Calculated properties

| Formula | System | Method | Remark | Transition level above valence band of amorphous In2O3 (0/-1) [eV] |
|---|---|---|---|---|
| H interstitial near the amorphous HfO2/amorphous In2O3 interface | distance to interface 2 = 5.4 Å, in a-HfO2, CN(O) = 1 at q = +1, CN(Hf) = 2 at q = -1 | HISS | one site in one model; a metastable level in HSE06; the same calculation in HSE06 missed its lab check | 1.61 |